[rev-vdW-DF2] Ti adlayer on the Al-terminated Al3Ti(110) surface, 1.4 nm² cell (remark: lies above a mixture of thinner and denser layers in rev-vdW-DF2): work function at a coverage of 5.7 per nm² = 3.89 eV, Bader net charge per adsorbed species (mean) at 5.7/nm² = 0.40 e, work function at a coverage of 8.6 per nm² = 4.00 eV, Bader net charge per adsorbed species (mean) at 8.6/nm² = 0.24 e
[DFT-r2SCAN] amorphous In-Ga mixed oxide with a molar In-to-Ga ratio of 3:1, Ga atom (bonded to 4 O; 3.53 Å from the defect) at interstitial H (charge -1; as H on metal; nearest metals In at 1.8 Å, In at 2.0 Å, Ga at 3.3 Å, Ga at 3.4 Å and Ga at 3.5 Å) (remark: such values missed their lab check; a learned potential made the glass; usually not the lowest form at this charge; includes a lasting rearrangement of the glass): nuclear quadrupole coupling constant C_Q of ⁷¹Ga = 18.8 MHz, η (EFG) = 0.47
[rev-vdW-DF2] Ir(MeCp) adsorbed on Ir(111) precovered with 5.0 O per nm², 1.61 nm² cell (remark: this method missed its lab check on clean surfaces; the clean surface's cell may differ in width): ΔE_ads relative to the clean surface (positive = weaker adsorption) = 0.10 eV
[DFT (LDA)] wurtzite Al0.75Sc0.25N with Si on 6.25% of the cation sites and compensating vacancies on 2.08% of the cation sites, (0001) film at +3% biaxial strain, one quasi-random Al32Sc12Si3N48 cell, single domain (remark: not checked against measurements): 31 component of the piezoelectric stress tensor e = -0.55 C m⁻², 15 component of the piezoelectric stress tensor e = -0.11 C m⁻², effective thin-film piezoelectric coefficient e31,f = -4.71 C m⁻²
[DFT-HSE06] monoclinic zirconium oxide (P2_1/c), Mg_Zr defect, charge -1, spin 1/2, about C1 symmetry (remark: this charge is never the stable one): N↑ − N↓ summed over all Mg atoms = 0.00 electrons, N↑ − N↓ summed over all O atoms = 1.03 electrons, N↑ − N↓ summed over all Zr atoms = -0.03 electrons
[HSE06 on r²SCAN geometries] non-crystalline In–Ga–Zn oxide with [In]:[Ga]:[Zn] = 1:1:2, O atom (bonded to 2 In and 2 Zn; 3.94 Å from the defect) at an O vacancy holding one H (charge -1; as H on metal; the missing O was bonded to 2 Ga and 1 Zn; nearest metals Ga at 1.6 Å, Zn at 2.0 Å, In at 3.0 Å, Zn at 3.2 Å and Zn at 3.4 Å) (remark: such values missed their lab check; a learned potential made the glass; it may ionize in a larger cell; metals trap two of the electrons, and in HSE06 such forms are almost never as stable as charge +1; includes a lasting rearrangement of the glass): NQCC C_Q for ¹⁷O = 2.13 MHz
[LAK on r²SCAN geometries] amorphous In-Ga mixed oxide with a molar In-to-Ga ratio of 1:5, H atom (neighbours Ga at 1.58 Å (which has 2 O); nearest O at 2.60 and 2.69 Å) at an O vacancy holding one H (charge 0; as H on metal; the missing O was bonded to 3 Ga; nearest metals Ga at 1.8 Å, Ga at 2.1 Å, Ga at 2.3 Å, Ga at 3.2 Å and Ga at 3.3 Å) (remark: not checked against measurements; a learned potential made the glass; it may ionize in a larger cell; this form is never the stable one in HSE06): A_iso(¹H) = 80.8 MHz, ¹H HFCC (smallest-magnitude principal component) = 78.1 MHz, ¹H hyperfine coupling tensor principal component (intermediate in magnitude) = 79.3 MHz, principal ¹H hyperfine coupling constant of greatest magnitude = 84.8 MHz
[transition-state theory on optB88-vdW//r²SCAN+rVV10] amorphous SiO2 with 4.1 OH per nm², ZrCl4 adsorbed on a full inhibitor layer of (dimethylamino)trimethylsilane (bound by SiMe3(NMe2) + H* → SiC3H9* + C2H7N; 2.8 per nm²), less one molecule per cell,, 1.45 nm² cell, gas at 10 Pa (remark: not checked against measurements; one patch of a glass that a learned potential made; the slab has a lower form; with estimated vibrations): log10(equilibrium coverage) of the molecularly adsorbed species at 250 °C, as a fraction of sites and with reactions neglected = -3.5
[r²SCAN+rVV10//rev-vdW-DF2] bond-breaking step that turns adsorbed Ti(NH2)F4 into adsorbed Ti(NH)F4 plus hydrogen adatom on N/Ti-terminated TiN(100) (remark: this method puts whole depositions too far uphill): ΔE_rxn (species adsorbed separately) = 0.69 eV
[r²SCAN on HSE06 geometries] diamond cubic Si (Fd-3m), In on Si's site next to a vacancy of Si, charge -2, spin 1/2, about C2h symmetry, nucleus: Si with 4 Si at 2.35 to 2.36 Å, 3.91 Å from the atom with the most spin, mean of 4 alike (remark: the isotropic part lacks core polarization): isotropic part of the ²⁹Si hyperfine tensor = -10.5 MHz, anisotropic part b of the silicon-29 hyperfine interaction (where A∥ = a + 2b) = -2.08 MHz
[transition-state theory on rev-vdW-DF2//r²SCAN+rVV10] clean (0001) facet of Ru, reaction Hf(NO3)4 → HfN4O12* (with its ring open) at a full inhibitor layer of acetic acid (bound by AcOH → C2H3O2* + ½ H2; 7.6 per nm²), 1.57 nm² cell, gas at 10 Pa (remark: not checked against measurements; an inhibitor lifts off the surface, over an unknown barrier; includes a rearrangement of the surface; the inhibitors move aside, over an unknown barrier; with estimated vibrations): log10 of the probability of reaction per gas-surface collision at 250 °C = -4.3
[r²SCAN ΔSCF on r²SCAN+rVV10 geometries] clean m-HfO2(-111), O atom (bonded to H and C, and to Hf of the surface) of intact adsorbed HCOOH, coverage 0.76 per nm² (remark: its lab check passed, but had no case like this; at best metastable, as a reacted form is lower): E_B(O 1s) (adsorbate-free surface E_vac = 0, calibrated to one experimental line) = 538.24 eV, O 1s core-level shift with respect to the substrate line = 2.75 eV, initial-state term of ΔE_B(O 1s) relative to the substrate line = 1.46 eV, final-state contribution to the O 1s core-level shift relative to the substrate peak = 1.29 eV
[r²SCAN-D4//PBE0-D3(BJ)] gas-phase reaction GaMe2(NHEt) → GaHMe2 + HN=CHMe (remark: not checked against measurements; the saddle lies below the separated products): one-step activation enthalpy at 298 K = 130.2 kJ mol⁻¹
[rev-vdW-DF2] Ga in place of one Al atom in the top plane of the Al/Ni-terminated NiAl(110) surface: vertical position of Ga above the clean surface's outermost atoms = 0.09 Å, displacement Δr of Ga from its nominal lattice site = 0.09 Å, Ga–Ni NN distance = 2.50 Å, Ga–Al NN distance = 2.89 Å, q_Bader(Ga) = 0.14 e, maximum host-atom displacement = 0.02 Å
[RPBE on rescaled rev-vdW-DF2 geometries] silicon replacing one host atom in the outermost plane of the rhodium (100) surface (remark: the same calculation in rev-vdW-DF2 missed its lab check on pure metals): ΔE_sub (Si from Si(s), Rh to Rh(s)) = -1.69 eV, solute segregation energy (zero at the corresponding site 3.7 Å deep, negative where this site is more stable) = -0.57 eV
[RPBE//rev-vdW-DF2] WO2(C2H4)Cl(a) → WO2Cl(a) + C2H4(a) on the tungsten (110) surface: E_a from the adsorbed reactant = 0.84 eV